Si, interstitial Ru atom, charge -1, spin 1/2, about D2d symmetry, nucleus: Ru with 10 Si at 2.44 to 2.73 Å, part of the defect and with the most spin by PBEsol on HSE06 geometries (remark: not checked against measurements) → quadrupolar coupling constant of ruthenium-101 -46.8 MHz
NiCl2(10-14), reaction Ni(PMe3)* + 2 Cl* → Ni vacancy + NiCl2(PMe3)(g) at a top Ni atom (originally bonded to 5 Cl), 1.44 nm² cell by HSE06-D3(BJ)//r²SCAN+rVV10 (remark: not checked against measurements; a structure isn't fully relaxed; another spin state is close in energy) → energy change on desorption of the etch product 3.48 eV
Ru(0001)-(2×2) with 0.25 ML of O in hcp sites, N atom (in N2; bonded to N) of reacted N2O (split into N2 (on Ru) and O (on Ru)), 0.99 nm⁻² coverage by r²SCAN on r²SCAN+rVV10 geometries (remark: other products may be lower) → initial-state Bader charge of N (no core hole) 0.33 e, net Bader charge of the core-ionized nitrogen atom, core-hole charge included -0.60 e, adsorbate Bader electron gain in the core-hole state (overstates charge transfer) 0.99
perovskite CaTiO3 with 1 Ti vacancy and 2 O vacancies in 8 formula units, lowest arrangement found, stress-free, space group P1, pseudocubic axes a ≤ b ≤ c by DFT-LDA (remark: not checked against measurements; includes local shifts around the defects) → site-averaged Ti polar displacement δa 0.054 Å, avg. Ti polar shift ∥ b 0.039 Å, mean Ti polar displacement ⟨uc⟩ 0.002 Å
amorphous organosilicate dielectric (SiCOH) averaging 0.33 methyl groups per silicon atom (simulated as Si30C10O55H30), one H2O molecule, lowest-energy interstitial site of one cell, centre 2.47 Å from the nearest pristine host atom, shortest contact with the host H···O 1.90 Å by PBE0-D3(BJ) on r²SCAN+rVV10 geometries (remark: not checked against measurements; the glass is a bond-switching model) → dissolution energy (referenced to the free gas, negative if favorable) -0.41 eV
aqueous equilibrium [In(H2O)6]³⁺ + C6H6NO6³⁻ ⇌ [In(C6H6NO6)(H2O)3] + 3 H2O, ligand, in any protonation state: nitrilotriacetate by LC-ωPBE-D3(BJ)/SMD//B3LYP-D4 with no outer waters (remark: the same calculation in ωB97M-V/SMD missed its lab check; the method's mean absolute error on like measurements is 8.8 log units) → common logarithm of the equilibrium binding constant at 25 °C 44.5
low-density amorphous SiO2 network, one NH3 molecule, lowest-energy interstitial site of one cell, centre 2.4 Å from the nearest pristine host atom, shortest contact with the host N···Si 2.03 Å by r²SCAN+rVV10 (remark: not checked against measurements; the glass is a bond-switching model) → dissolution energy (referenced to the free gas, negative if favorable) -0.72 eV, solution-energy zero-point correction ΔE_ZPE 0.16 eV
nickel (111) substrate carrying an adsorbed layer of atomic zinc, slab cell with a surface area of 0.85 nm² by harmonic free energies on rev-vdW-DF2 (remark: not checked against measurements; rough, and ignores reactions) → equilibrium coverage (400 °C, under 10 Pa of Zn) 14.2 per nm²
removal of one hydrogen atom from an isolated WH2Cl4 molecule to leave WHCl4 by ωB97M-V//ωB97X-D3(BJ) (remark: not checked against measurements) → bond dissociation energy at 0 K 1.87 eV
Ni2Si in Pnma, Ni self-interstitial by DFT (PBEsol) (remark: not checked against measurements) → effective formation energy at 300 °C and exact stoichiometry 3.32 eV
β-Si3N4, substitutional Mg impurity at the Si site neighboring a substitutional O impurity at the N site, charge +1, spin 1, on the N site with 3 Si at a mean 1.74 Å, about C1 symmetry, nucleus: Si with 4 N at 1.71 to 1.74 Å, 1.74 Å from the atom with the most spin by HSE06 hybrid DFT (remark: the isotropic part lacks core polarization) → ²⁹Si isotropic hf coupling (Axx + Ayy + Azz)/3 14.2 MHz, ²⁹Si anisotropic HFCC A_aniso (A∥ = A_iso + 2A_aniso) -0.18 MHz
InGaZnO4 in the amorphous state, O atom (bonded to 4 In; 2.74 Å from the defect) at an O vacancy holding one H (charge -1; as H on metal; the missing O was bonded to 1 In, 1 Ga and 1 Zn; nearest metals In at 1.8 Å, Zn at 1.9 Å, Ga at 2.1 Å, In at 2.7 Å and In at 3.5 Å) by HSE06 on r²SCAN geometries (remark: such values missed their lab check; a learned potential made the glass; it may ionize in a larger cell; metals trap two of the electrons, and in HSE06 such forms are almost never as stable as charge +1) → electric quadrupole coupling constant C_Q of the O-17 nucleus 3.03 MHz
a free-standing (110) film of 12 cation layers cut from monoclinic (P21/c) HfO2, bare by r²SCAN+rVV10 (remark: not checked against measurements) → surface stress σs parallel to the 5.25 Å side of the cell (+ tensile, − compressive) -2.37 N/m, in-plane surface stress normal to the 5.25 Å lattice vector (positive = tensile) 1.70 N/m, unsigned shear surface stress along the cell's 5.25 Å side 0.26 N/m
the reaction Mo(CH3NCH2)(N(CH3)2)* → Mo(N(CH3)2)* + CH3NCH2* on Mo(110) by optB88-vdW//rev-vdW-DF2 (remark: the same calculation in rev-vdW-DF2 missed its lab check) → Ea from the adsorbed reactant 0.95 eV
RhAl in Pm-3m, interstitial F atom, in equilibrium with HF and H2 at 1 bar each, compound phases excluded by RPBE on rescaled r²SCAN geometries (remark: not checked against measurements) → log10 of the fluorine solubility (atoms per host atom) at 100 °C -55.6, log10 of the fluorine solubility (atoms per host atom) at 400 °C -32.8, log10 of the fluorine solubility (atoms per host atom) at 800 °C -22.2
the reaction Ru(CH3C(O)CC(CH3)O)(acac)2* → Ru(acac)2* + CH3C(O)CC(CH3)O* on Ru/Si-terminated CsCl-type RuSi(110), acac: acetylacetonate by optB88-vdW//rev-vdW-DF2 (remark: this method puts whole depositions too far uphill) → reaction energy for separately adsorbed reactants and products -0.27 eV
pristine tungsten (100) surface, one impact of a neutral 8 eV He atom, 0° off-normal, 0 K slab, initial line of flight 1.63 Å from W in the top layer and 1.06 Å from W at z = 1.5 Å, depth z positive into the slab from the outermost host atom by r²SCAN molecular dynamics (remark: one trajectory, not a mean) → E_kin of the projectile at 0.7 fs 7.95 eV, E_kin of the projectile at 4 fs 7.83 eV, E_kin of the projectile at 7.4 fs 7.53 eV, E_kin of the projectile at 10.8 fs 6.83 eV, E_kin of the projectile at 14.6 fs 5.32 eV, E_kin of the projectile at 19 fs 3.49 eV
AlN, interstitial Ni atom, ground-state configuration along the migration path by r2SCAN meta-GGA (remark: the supercell may bias an open shell's anisotropy; not checked against measurements) → P_min (q = +2, EF at VBM), lowest principal value of the elastic dipole tensor Pij (P > 0 for expansion) 6.4 eV, middle eigenvalue of the elastic dipole tensor, charge state +2, EF at the valence band maximum (positive for lattice expansion) 6.4 eV, P_max(q = +2, EF = E_VBM), largest eigenvalue of the elastic dipole tensor (positive = expansion) 18.5 eV
gas-phase dissociative electron attachment e⁻ + InMe2(SiCl3) → InMe(SiCl3) + CH3⁻ by PBE0-D3(BJ)//ωB97X-D3(BJ) (remark: not checked against measurements) → reaction threshold energy from thermochemistry at 0 K 2.64 eV
Al+V co-substituted ZrO2 with the tetragonal P42/nmc structure (cation-site fractions: 6.25% Al, 6.25% V), fully relaxed Zr28Al2V2O64 supercell, one special quasi-random structure by r²SCAN+rVV10 (remark: the tetragonal cell is distorted, and is tetragonal only on average) → cell volume per cation 33.52 Å^3
otherwise H-terminated Si(001)-(2×1), reaction Cl* + H* → HCl(g) (recombinative desorption) at neighbouring atoms of two dimers in one row (Si-Cl and C-H), in-plane supercell area 2.36 nm² by transition-state theory on rev-vdW-DF2//r²SCAN+rVV10 (remark: r2SCAN+rVV10 missed its lab check on barriers; a higher saddle may lie on the way; a lower path may exist; other bonds change too; the products lie above the transition state; the saddle may be that of another motion; the surface rearranged as it relaxed) → lg(k/s⁻¹) at 400 °C -8.7, lg(k/s⁻¹) at 600 °C -3.1, lg(k/s⁻¹) at 800 °C 0.3, lg(k/s⁻¹) at 1000 °C 2.7
C-site Si near the boundary between SiO2 and polar-face 4H-SiC, 3.0 Å from interface 2 toward the 4H-SiC bulk, C face (000-1) of 4H-SiC in contact with SiO2, Si-coordinated site, CN = 4 by HSE06 hybrid DFT (remark: one site in one model) → net spin magnetic moment in charge state -1 1 Bohr magnetons, Si–Si bond length, the shortest bond of the Si atom, in charge state -1 2.172 Å, atomic charge of Si in the intrinsic atomic orbital basis, charge state -1 -0.21 e, largest Hirshfeld atomic magnetic moment, on C, in charge state -1 0.46 Bohr magnetons
gaseous fluoromethane (CH3F), C atom (bonded to 3 H and F), one molecule in free space by HSE06 ΔSCF on r²SCAN+rVV10 geometries → C 1s CEBE (vs. vacuum, calibrated to one measured line) 293.63 eV, ΔEB(C 1s) relative to C bound to 4 H in CH4(g) 2.79 eV
corundum (Al2O3), substitutional C impurity at the Al site, charge +3, spin 1, about C1 symmetry, nucleus: Al with 6 O at 1.84 to 2.03 Å, 2.0 Å from the atom with the most spin by HSE06 hybrid DFT → ²⁷Al quadrupolar coupling constant 5.37 MHz, EFG asymmetry parameter η 0.68, net unpaired spin inside the atomic Voronoi polyhedron -0.010 electrons, Ns↑ − Ns↓ in the atom's PAW sphere -0.003 electrons, integrated p spin density inside the atomic PAW sphere -0.005 electrons, Nd↑ − Nd↓ in the atom's PAW sphere -0.003 electrons
CH3C(CH3)N–NiSi(010) adsorption system (nickel/silicon surface termination, Miller indices in the b < a < c setting) by RPBE//rev-vdW-DF2 (remark: the same calculation in rev-vdW-DF2 missed its lab check) → E_form (ref. CH4(g), NH3(g), H2(g)) 2.72 eV
clean RuAl(110) surface, reacted CF3 (split into CF (on Ru) and 2 × F (on Al and Ru)), 1.00 nm⁻² coverage by r²SCAN on r²SCAN+rVV10 geometries (remark: other products may be lower) → Φ (with adsorbate) 4.77 eV
TiBr4 adsorbed on the clean Cu(111) surface, non-dissociative adsorption, θ = 1.14 nm⁻² by r²SCAN+rVV10 → d_min(Ti_ads-Cu_surf) 2.32 Å, d_min(Br_ads-Cu_surf) 2.53 Å, largest Δd(Br-Ti) on adsorption 0.242 Å
In2O3 in the amorphous state, In atom (neighbours O at 2.07, 2.14, 2.24, 2.24, 2.26 and 2.33 Å; nearest metal In at 3.20 Å; 5.22 Å from the defect) at an O vacancy (charge +1; the missing O was bonded to 3 In; nearest metals In at 2.0 Å, In at 2.1 Å, In at 2.5 Å, In at 3.4 Å and In at 3.7 Å) by HSE06 on r²SCAN geometries (remark: not checked against measurements; a learned potential made the glass; this method's Ga and In couplings were 30 to 70% too small in two measured radicals; the isotropic part lacks core polarization; this form is never the stable one in HSE06) → ¹¹⁵In hyperfine tensor average (Axx + Ayy + Azz)/3 53.1 MHz, smallest-magnitude eigenvalue of the In-115 hyperfine matrix 51.4 MHz, ¹¹⁵In A-tensor principal value (middle by absolute value) 51.5 MHz, ¹¹⁵In HFCC (largest-magnitude principal component) 56.3 MHz
amorphous mixed oxide of indium, gallium and zinc in the atomic proportions 1:2:1, O atom (bonded to 2 In, 1 Ga and 1 Zn; 3.96 Å from the defect) at interstitial H (charge -1; as H on metal; nearest metals Zn at 1.6 Å, In at 1.9 Å, Ga at 2.8 Å, In at 2.9 Å and In at 2.9 Å) by r2SCAN meta-GGA (remark: not checked against measurements; a learned potential made the glass; usually not the lowest form at this charge; without the cell's charged background, about 0.2 eV higher per unit of positive charge; with the core hole its sign may differ) → O 1s binding energy shift in the initial-state approximation, relative to the O mean in the pristine film -0.28 eV, defect-induced initial-state shift in the O 1s binding energy of the same atom 0.01 eV
gas-phase reaction CH3C(O)OH + SiCl(OSiH3)3 → HCl + Si(OSiH3)3(OC(O)(CH3)), second reactant: a molecular model of a chloride; surface modeled: silica by transition-state theory with Eckart tunneling on PBE0-D3(BJ)//ωB97X-D3(BJ) (remark: not checked against measurements) → log₁₀ of the second-order rate constant (cm³ molecule⁻¹ s⁻¹) in the infinite-pressure limit at 100 °C -26.3, log₁₀ of the second-order rate constant (cm³ molecule⁻¹ s⁻¹) in the infinite-pressure limit at 200 °C -24.3, log₁₀ of the second-order rate constant (cm³ molecule⁻¹ s⁻¹) in the infinite-pressure limit at 300 °C -22.9, log₁₀ of the second-order rate constant (cm³ molecule⁻¹ s⁻¹) in the infinite-pressure limit at 400 °C -21.9
third transition state in the aqueous cleavage of the Si-N bond of Si(NH2)2(OH)-NHSiH3 (a cluster model of silicon nitride) by two HF, 3 further explicit waters, etchant at 1 mol/L, its parts already together, associative path; at this point: Si-F forms by B3LYP-D4/C-PCM → length of the Si–N bond to the leaving group 1.711 Å, magnitude of the imaginary frequency ν‡ 67 cm^-1, length of the forming Si–F bond 2.794 Å, angle between the forming bond and the leaving-group bond 178 degrees
gaseous HfH(NMe2)⁻, doublet, anion of: (dimethylamido)hydridohafnium by ωB97X-D3(BJ) → Hirshfeld atomic charge of Hf -0.29 e, Hirshfeld partial charge on the terminal hydrogen bound to the central hafnium -0.28 e, sum of Hirshfeld atomic charges in the dimethylamido ligand -0.42 e, Hirshfeld spin population ρ_spin(Hf) 0.97, Hirshfeld spin population ρ_spin of the single-atom H substituent on the central Hf 0.01, NMe2 Hirshfeld spin population 0.02